{"compound": "InGa4As2Sb3", "space_group": "Imm2, orthorhombic", "system": "+2% biaxial strain in the (001) plane", "method": "HISS", "volume [Å³ per atom]": 27.6}
{"compound": "CoFI", "space_group": "P21/m", "method": "BEEF-vdW", "largest spin moment on one atom [μB]": 2.521}
{"compound": "HfW2TiO8", "space_group": "Imm2, orthorhombic", "method": "r2SCAN meta-GGA", "density [g/cm³]": 8.782, "mean distance to the nearest neighbour [Å]": 1.958, "lattice constant a [Å]": 6.762, "lattice constant b [Å]": 6.788, "lattice constant c [Å]": 5.948, "mean distance from the W site to its 6 nearest neighbours [Å]": 1.984}
{"compound": "BiAlPAs", "space_group": "P-4m2, tetragonal", "system": "on the lattice of TlAlPAs", "method": "r2SCAN meta-GGA", "density of states within about 0.2 eV of the Fermi level [states/eV per atom]": 0.155}
{"compound": "zinc orthosilicate", "space_group": "I-42m, tetragonal", "method": "rigid-ion Morse (force field)", "elastic constant C44 [GPa]": 52.50, "Poisson's ratio (Hill average)": 0.382, "longitudinal speed of sound in a polycrystal [km/s]": 5.928, "transverse speed of sound in a polycrystal [km/s]": 2.587, "elastic Debye temperature [K]": 376.6, "lab value": "Zn2SiO4 (willemite, R-3): Debye temperature = 815 K (298 K, calorimetric, effective value from room-temperature heat capacity)"}
{"compound": "AgAlSTe", "space_group": "I212121, orthorhombic", "method": "DFT-LDA", "hole mass (harmonic mean over directions) [m_e]": 0.417}
{"compound": "B2PAs", "space_group": "P-4m2, tetragonal", "system": "at 16 GPa", "method": "DFT-LDA", "lowest optical phonon at the zone centre (negative if imaginary) [cm⁻¹]": 245.6}
{"compound": "BaSr3H4P4", "space_group": "Imm2, orthorhombic", "method": "PET-MAD-S 1.6 (machine-learned potential)", "formation energy [eV per atom]": -0.80}
{"compound": "Ca4Ta2O9", "space_group": "P63/m, hexagonal", "method": "r2SCAN meta-GGA", "calculated band gap [eV]": 5.07}
{"compound": "TiPdCu2", "space_group": "Pmmn, orthorhombic", "method": "DFT (PBEsol)", "lowest optical phonon at the zone centre (negative if imaginary) [cm⁻¹]": 102.7, "electron-phonon coupling constant λ": 0.326, "electrons' mean free path at 300 K [nm]": 5.572}
{"compound": "Fr2LiScBr2Cl4", "space_group": "I4/mmm, tetragonal", "method": "DFT (PBEsol)", "lowest optical phonon at the zone centre (negative if imaginary) [cm⁻¹]": 33.41, "mean electronic relative permittivity": 3.470, "long-wavelength refractive index (mean over directions)": 1.863, "birefringence (extraordinary less ordinary index)": 0.022}
{"compound": "Nb2WB6", "space_group": "R-3m, rhombohedral", "method": "PET-MAD-S 1.6 (machine-learned potential)", "remark": "doubtful: the cell and its end members may not have kept one structure", "energy of mixing from NbB2 and WB2 in the P6/mmm structure [meV/atom]": -10.02}